DFT results

Be on Al's site in α-Al2O3 [R-3c] (in its lowest form at each charge) was studied in DD-r2SCAN (remark: not checked against measurements), where its relaxation volume (charge 0) equals 0.6 Å³.

Within hybrid DFT (HSE06), interstitial P in β-Ga2O3 [C2/m] (in the lowest form on its migration path) (remark: not checked against measurements) is found to have a relaxation volume (charge +3, Fermi level at the valence band top) of 23.3 Å³ and a relaxation volume (charge +3, Fermi level at the conduction band bottom) of 45.5 Å³.

A $\mathrm{Se_{C}}$ center in cubic diamond (carbon) (charge-state-specific ground-state geometry) was studied in DD-r2SCAN, where its relaxation volume (charge 0) equals 13.0 Å³, its slope of the formation energy with tensile biaxial strain in the (001) plane (charge 0) equals -679 meV/%, its slope of the formation energy with tensile strain under uniaxial stress along [110] (charge 0, minimum over orientations) equals -453 meV/% and its slope of the formation energy with tensile strain under uniaxial stress along [110] (charge 0, maximum over orientations) equals -219 meV/%.

Within hybrid DFT (HSE06), a vacancy of O next to a vacancy of O in rhombohedral LaAlO3 [R-3c] (in its lowest form at each charge) (remark: rough, as the host's stress is far from linear; not checked against measurements) is found to have a relaxation volume (charge +1, Fermi level at the valence band top) of -1.2 Å³ and a relaxation volume (charge +1, Fermi level at the conduction band bottom) of -2.6 Å³.

Within DFT (r2SCAN), oxygen displaced off-center from the platinum lattice site in Pt$_{2}$Al$_{3}$ [P$\bar{3}$m1] is found to have a relaxation volume (180-site supercell) of -1.2 Å³, a distance from the defect atom to the nearest Al atom of 1.78 Å, a displacement of the O defect atom from the center of its site of 1.19 Å and a Bader charge of the O defect atom of -1.81 e.

A Cl-for-Al substitution in Al₃Ni₅ [Cmmm] (the Al 4j position (a < b)) was studied in DFT (r2SCAN), where its relaxation volume (192-site supercell) equals 5.9 Å³, its distance from the defect atom to the nearest Ni atom equals 2.26 Å, its displacement of the Cl defect atom from the center of its site equals 0.40 Å and its Bader charge of the Cl defect atom equals -0.62 e.

Within DD-r2SCAN, a $\mathrm{Ta_{Hf}}$ center in polar orthorhombic hafnia [Pca2$_{1}$] (charge-state-specific ground-state geometry) (remark: not checked against measurements) is found to have a relaxation volume (charge +1, Fermi level at the valence band top) of -3.6 Å³, a relaxation volume (charge +1, Fermi level at the conduction band bottom) of -1.8 Å³, a slope of the formation energy with tensile biaxial strain in the (001) plane (charge +1, Fermi level at the valence band top) of 65 meV/% and a slope of the formation energy with tensile strain under uniaxial stress along [100] (charge +1, Fermi level at the valence band top) of -8 meV/%.

Within DFT (r2SCAN), a $\mathrm{Sc_{Ti}}$ center in hcp titanium (remark: the same calculation in PBEsol missed its lab check) is found to have a relaxation volume of 5.6 Å³, a slope of the formation energy with tensile biaxial strain in the (001) plane of -64 meV/% and a slope of the formation energy with tensile strain under uniaxial stress along [100] of -20 meV/%.

A $\mathrm{Ga_{Si}}$ center in CaF2-type cobalt disilicide was studied in DFT (PBEsol) (remark: not checked against measurements), where its relaxation volume equals 3.2 Å³, its slope of the formation energy with tensile biaxial strain in the (001) plane equals -30 meV/% and its slope of the formation energy with tensile strain under uniaxial stress along [100] equals -9 meV/%.

O hopping between interstitial positions in pentatitanium trisilicide [P6$_{3}$/mcm] (O surrounded by 2 Si and 3 Ti at the rate-determining saddle point for three-dimensional diffusion) was studied in DFT (r2SCAN) (remark: rough, from a coarse k-mesh), where its relaxation volume equals 7.2 Å³.

Within DD-r2SCAN, $\mathrm{Al_{Hf}}$-$\mathrm{H_{i}}$ in HZO [Pc] (ordered alloy, ground-state structure in each charge state) (remark: not checked against measurements) is found to have a relaxation volume (charge -2, Fermi level at the valence band top) of 1.5 Å³, a relaxation volume (charge -2, Fermi level at the conduction band bottom) of -2.9 Å³, a slope of the formation energy with tensile biaxial strain in the (001) plane (charge -2, Fermi level at the valence band top) of 40 meV/% and a slope of the formation energy with tensile strain under uniaxial stress along [100] (charge -2, Fermi level at the valence band top) of 15 meV/%.

A $\mathrm{Ir_{Al}}$ center in IrAl [Pm$\bar{3}$m] was studied in DFT (r2SCAN), where its relaxation volume (108-site supercell) equals 4.0 Å³ and its Bader charge of the antisite Ir atom equals -0.47 e.

Within DFT (r2SCAN), $\mathrm{Cl_{O}}$-$\mathrm{V_{O}}$ in monoclinic zirconium dioxide (charge-state-specific ground-state geometry) (remark: not checked against measurements) is found to have a relaxation volume (charge +2, Fermi level at the valence band top) of 1.7 Å³ and a relaxation volume (charge +2, Fermi level at the conduction band bottom) of 1.9 Å³.

Pd on Pt's site in Pt [Fm-3m] was studied in RPBE (remark: the same calculation in PBEsol missed its lab check), where its relaxation volume equals -0.4 Å³, its slope of the formation energy with tensile biaxial strain in the (111) plane equals 4 meV/% and its slope of the formation energy with tensile strain under uniaxial stress along [100] equals 1 meV/%.

Within hybrid DFT (HSE06), Sb on Si's site in diamond cubic Si [Fd-3m] (in its lowest form at each charge) is found to have a relaxation volume (charge +1, Fermi level at the valence band top) of 11.7 Å³, a relaxation volume (charge +1, Fermi level at the conduction band bottom) of 8.8 Å³, a slope of the formation energy with tensile biaxial strain in the (001) plane (charge +1, Fermi level at the valence band top) of -90 meV/% and a slope of the formation energy with tensile strain under uniaxial stress along [110] (charge +1, Fermi level at the valence band top) of -42 meV/%.

A $\mathrm{Ni_{V}}$ center in vanadium disilicide [P6$_{2}$22] was studied in DFT (r2SCAN), where its relaxation volume (243-site supercell) equals -1.7 Å³, its distance from the defect atom to the nearest Si atom equals 2.49 Å and its Bader charge of the Ni defect atom equals -0.19 e.